EV93 run on KUF6 (space group #148), (11-20)-oriented surface, 3.8 Å slab finished: largest atomic spin magnetic moment = 1.074 μ_B
SCAN+rVV10 run on rutile MoO2 (space group P42/mnm), (110) surface, 3.5 Å film (remark: doubtful: it includes the strain energy of another functional's geometry) finished: specific surface energy = 1.9 J/m2
HSE06 run on Ti3TaN (space group #221), C on the N site (C_{N}), on 1 of 8 sublattice sites finished: substitution energy E_sub = 2.3 eV
rVV10 run on NbWS3Se (space group #6) finished: E_form = -0.9 eV per atom
PBEsol run on Ni5Si2 (space group Cccm), (010) surface, 11.0 Å film finished: specific surface energy = 2.4 J/m2
r²SCAN run on Cu3Sn (space group #194), Ga on the Cu site (Ga_{Cu}), on 1 of 18 sublattice sites finished: lattice parameter along the a axis = 5.584 Å, cell length c = 4.243 Å, average nearest-neighbor distance at the 12-coordinate dopant site = 2.785 Å, change in cell volume per atom = 1.948 %
PBEsol+DMFT run on NiAs-type IrSn, Mn on the Ir site (Mn_{Ir}), 8.33% Mn-doped finished: largest paramagnetic-state d-shell local moment at long times = 3.492 μ_B, largest unscreened (instantaneous) d-shell local moment = 3.634 μ_B
mBEEF run on GaAlAs2 (space group P3m1), neutral Ga vacancy (site 1 of 3), 48-atom cell, from the pure elements (remark: doubtful: it includes the strain energy of another functional's geometry) finished: formation enthalpy = 3.8 eV
r²SCAN run on Ni3Ag3Sn2 (space group #25), neutral Ni monovacancy (V_{Ni}) (site 1 of 2), 32-atom supercell finished: average DOS within approximately ±0.4 eV of the Fermi level = 0.571 states/eV per atom
PBEsol run on Hf4NbC2N3 (space group #8), (010)-oriented surface, 9.0 Å slab finished: E_vac − EF = 2.8 eV
HSE06 run on BaVS2O8 (space group #148), Cr on the vanadium site (Cr_{V}), on 1 of 4 sublattice sites finished: substitution energy E_sub = 1.5 eV
HSE06 run on NbV2Ru6Zn3 (space group #71) finished: calculated energy band gap = 0.0 eV
PBEsol+SOC run on Nd2Cu2Cd (space group #65) finished: calculated energy band gap = 0.0 eV
Stillinger-Weber (force field) run on HgZn2Te3 (space group #156) finished: bulk elastic modulus = 49 GPa
PBEsol run on SrAuZn2Sn (space group #107), (100)-oriented surface, 6.7 Å slab finished: average DOS within approximately ±0.2 eV of the Fermi level = 0.559 states/eV per atom
r²SCAN run on orthorhombic calcium titanate, Lu on the Ca site (Lu_{Ca}), on 1 of 8 sublattice sites finished: substitution energy E_sub = -0.7 eV
HSE06 run on CaNi4O8 (space group #166) (remark: doubtful) finished: calculated maximum bandgap in the neighbourhood of the Fermi energy = 1.485 eV
v2-sregTM run on Ag12AlSn3 (space group #123), Au on the Ag site (Au_{Ag}) (site 1 of 5), 4.17% Au-doped finished: average DOS within approximately ±0.4 eV of the Fermi level = 0.301 states/eV per atom
PBEsol run on VCo2Si3 (space group #160), (11-20)-oriented surface, 3.7 Å slab finished: specific surface energy = 2.3 J/m2
r2SCAN+D3(BJ) run on LuOCl (lutetium oxychloride) (space group #12) finished: V/N = 18 Å³/atom
r²SCAN run on Zr3TiN4 (space group I4/mmm) finished: lattice parameter along the a axis = 4.517 Å, cell length c = 9.022 Å
HSE06+D3(BJ) run on VPt2Se4Te2 (space group #12), neutral Te monovacancy (v_{Te}), 27-atom supercell finished: average DOS within approximately ±0.4 eV of the Fermi level = 0.230 states/eV per atom, degree of spin polarisation around EF = 11.82 %, M_tot per cell = 5.915 μ_B, largest atomic spin magnetic moment = 1.901 μ_B
HSE06 run on CoAuSn4 (space group R-3m), (10-10) surface, 7.7 Å film finished: average DOS within approximately ±0.2 eV of the Fermi level = 0.435 states/eV per atom
r²SCAN run on Mo2Ta3NbAl2C6 (space group Pm) finished: mass density = 9.732 g/cm3, average nearest-neighbour interatomic distance = 2.129 Å, lattice parameter along the a axis = 5.372 Å, unit-cell parameter b = 3.101 Å, cell length c = 9.930 Å, cell angle beta (conventional cell) = 100.4 degrees
r²SCAN run on ZrTi2WN2 (space group #38), (010)-oriented surface, 6.9 Å slab finished: average DOS within approximately ±0.2 eV of the Fermi level = 0.750 states/eV per atom
HSE06 run on Ba2AuP (space group #160), (11-20)-oriented surface, 11.4 Å slab finished: IP = 3.0 eV
MACE-MPA-0 (machine-learned potential) run on MgPb4S4Se (space group #12), (100)-oriented surface, 11.8 Å slab finished: specific surface energy = 0.3 J/m2
HSE06 run on Co4B6O13 (space group #217), Fe on the Co site (Fe_{Co}), on 1 of 8 sublattice sites (remark: not the ground state; doubtful: it includes the strain energy of another functional's geometry) finished: substitution energy E_sub = 0.6 eV
HSE06 run on CuCo2As2O8 (space group #2), (001)-oriented surface, 18.7 Å slab finished: magnetic moment = 0.5 μB/atom
rVV10 run on KCuC2 (space group #123) finished: calculated energy band gap = 1.7 eV
r²SCAN run on TiV (space group P4/nmm) finished: average DOS within approximately ±0.2 eV of the Fermi level = 1.499 states/eV per atom, mean Fermi speed = 2.904 10⁵ m/s
LDA run on MgCd2S3 (space group #8), neutral S monovacancy (V_{S}) (site 1 of 6), 36-atom supercell finished: calculated maximum bandgap in the neighbourhood of the Fermi energy = 1.542 eV, calculated gap between the highest occupied and lowest unoccupied levels = 1.542 eV